When CaHgO2 [R-3m] is calculated with r²SCAN0, the static k value is 6.7.
We ran HSE06, of the electrons alone, at long wavelengths on BaGeAs8O12F6 [P2/m] and found that its birefringence Δn is 0.232 and its optical refractive index is 1.653.
We ran r2SCAN on NaPd3Hg5 [P6/mmm] and found that its crystal density is 11.14 g/cm3, its formation energy ΔEcp relative to the most competing phases is 26 meV per atom, its cohesion energy is 1.97 eV per atom and its Fermi-level density of states is 0.32 per eV per atom.
We ran r²SCAN+rVV10 on InGa2N3 [Imm2] and found that its crystal density is 6.53 g/cm3, its formation energy ΔEcp relative to the most competing phases is 36 meV per atom and its cohesion energy is 4.34 eV per atom.
When LiLuO2 [R-3m] is calculated with HSE06, the magnetic moment is 0.00 μ_B/atom.
When the (201) surface of Sc3O4 [Cmmm] is calculated with r2SCAN, the specific surface energy is 0.99 J/m2.
When TiBr2 [P63/mmc] is calculated with HSE06, the computed bandgap energy is 1.03 eV.
When Re2IrB6 [Cmcm] (double counting: fixed, kelvin: 600, wavelength: 633) is calculated with r²SCAN+DMFT at 600 K with a fixed double counting, paramagnetic, from the conductivity under 0.5 eV, the effective plasma frequency ωp from the DMFT optical spectral weight below 0.5 eV is 4.69 eV.
We ran r2SCAN on BaIr4B4 [P42/n] and found that its crystal density is 13.03 g/cm3, its formation energy ΔEcp relative to the most competing phases is 39 meV per atom, its cohesion energy is 6.59 eV per atom and its Fermi-level density of states is 0.48 per eV per atom.
When CaHf2N3 [C2/m] is calculated with r2SCAN, the formation energy ΔEcp relative to the most competing phases is 20 meV per atom and the Fermi-level density of states is 0.18 per eV per atom.
We ran r2SCAN on Be2GeO4 [Pc] and found that its enthalpy of formation is -2.42 eV per atom.
We ran r2SCAN on NASICON-type CaZr4(PO4)6 and found that its crystal density is 3.16 g/cm3, its formation energy ΔEcp relative to the most competing phases is -3 meV per atom and its cohesion energy is 6.26 eV per atom.
We ran r2SCAN on La8BiSe7 [Fm-3m] and found that its hyperbolic bandwidth is 0.00 eV, its CIE 1976 a,b chroma is 8, its L* value is 53, its a* (+ red, − green) is -7, its CIE 1976 colour parameter b* is -3 and its smallest eigenvalue of the plasma frequency tensor is 3.04 eV.
When the CrB2(10-17) surface [R-3m] (non-spin-polarized) is calculated with PBEsol, the specific surface energy is 3.25 J/m2.
When the ZnTa2O6(1 3 1) surface [Pbcn] is calculated with r2SCAN, the VBM depth below vacuum is 7.32 eV.
When rhombohedral BaCeO3 [R-3c] is calculated with r²SCANh, of the electrons alone, at long wavelengths, the birefringence Δn is 0.039 and the optical refractive index is 2.137.
When KNaAl2Te4 [P4/mcc] is calculated with r²SCAN+rVV10, the crystal density is 4.32 g/cm3, the formation energy ΔEcp relative to the most competing phases is 1 meV per atom and the cohesion energy is 3.33 eV per atom.
When BeHfO3 [R-3c] is calculated with r2SCAN, the degree of cancellation of the positive thermal expansivity contribution by negative-γ phonon modes at room temperature (r2SCAN meta-GGA) is 13 % and the direction-averaged CLTE at room temperature (full QHA with r2SCAN) is 2.7 ppm/°C.
We ran HSE06 on Te3O8 [C2] and found that its magnetic moment is 0.00 μ_B/atom.
We ran r2SCAN on Cd2SnGe2Te3Se2 [P3m1] and found that its compression modulus is 37 GPa.
When HgAlSbTe [Pmm2] is calculated with HSE06 with spin-orbit coupling, the HSE06 band gap including spin-orbit coupling is 0.29 eV, the HSE06 spin splitting at the valence band maximum is 58 meV, the coefficient of the k-linear term in the valence-band-edge spin splitting calculated with HSE06 is 2.80 eV Å, the relative weight of the Rashba component in the HSE06 valence-band-edge spin texture is 74 %, the single-axis spin fraction at the valence band edge in HSE06 is 94 % and the HSE06-calculated overall uniaxial share of spin polarisation at the valence band edge is 91 %.
We ran a learned potential, harmonic, on a structure that the potential relaxed and DFT didn't on CdBeAuInTe4 [I-4] and found that its lowest Γ-point optical phonon frequency from a machine-learned potential (negative if imaginary) is 31 1/cm, its highest Γ-point phonon frequency without LO-TO splitting (machine-learning potential) is 442 1/cm, its MLIP-predicted frequency of the softest cell-doubling mode (negative for an unstable mode) is 26 1/cm, its largest imaginary phonon frequency from a machine-learning potential (given as negative, 0 if none) is 0 1/cm, its highest phonon frequency from a machine-learned interatomic potential is 455 1/cm and its mean phonon frequency ⟨ω⟩ (MLIP) is 148 1/cm.
We ran r²SCAN+rVV10 on Ru2TiSb [I4/mmm] and found that its crystal density is 10.08 g/cm3, its formation energy ΔEcp relative to the most competing phases is 82 meV per atom, its cohesion energy is 5.76 eV per atom and its Fermi-level density of states is 0.41 per eV per atom.
We ran Boltzmann equation in PET-OMat, on a structure that the potential relaxed and DFT didn't on La4Cu3MoO12 [P21/m] (temperature: 300) and found that its mean phonon thermal conductivity κph at room temperature from the Peierls-Boltzmann equation with a learned interatomic potential is 1.95 W m-1 K-1, its κL along the highest-κL direction (BTE, MLIP, 300 K) is 2.29 W m-1 K-1, its lattice thermal conductivity along the least conductive direction at room temperature (BTE, machine-learned potential) is 1.67 W m-1 K-1, its highest-to-lowest directional ratio of lattice thermal conductivity κl at room temperature obtained by solving the BTE with a machine learning potential (MLP) is 1.37, its κL,avg (300 K, isotopically pure, BTE, MLIP) is 1.96 W m-1 K-1 and its mean frequency-normalised phonon linewidth at room temperature from MLIP-based Boltzmann transport is 3.69 %.
When HgGeO3 [R-3] is calculated with HSE06+D3, the computed Eg^dir is 1.87 eV, the crystal density is 9.20 g/cm3 and the formation energy ΔEcp relative to the most competing phases is 53 meV per atom.
When the TaP(0 0 1) surface [I41md] is calculated with r2SCAN, the specific surface energy is 2.65 J/m2.
We ran r²SCAN+U on SrCrO2 [P4/mmm] and found that its site magnetic moment (max.) is 2.82 Bohr magnetons, its spontaneous magnetization is 0.00 T and its FM stabilisation energy against the most favourable competing order is -265 meV per magnetic atom.
When L12 Fe3Ga is calculated with r2SCAN, the crystal density is 8.17 g/cm3, the formation energy ΔEcp relative to the most competing phases is -27 meV per atom, the cohesion energy is 4.33 eV per atom and the Fermi-level density of states is 0.38 per eV per atom.
When 3C-SiC is calculated with PBEsol, with HSE06's band energies, the density of states effective mass m*d of holes from HSE06 bands is 2.82 mₑ and the weighted electron mobility μ(m*_DOS/me)^(3/2) is 1300 cm2/V·s.
We ran r²SCAN+rVV10 on CsLiBe2I4Cl2 [P1] and found that its crystal density is 3.84 g/cm3 and its cohesion energy is 3.19 eV per atom.
We ran r2SCAN on LiBe4 [I4/m] and found that its magnetic moment is 0.00 μ_B/atom.
When the (101) surface of LiAgAl2Se4 [I-4] is calculated with r²SCAN+rVV10, the specific surface energy is 0.59 J/m2.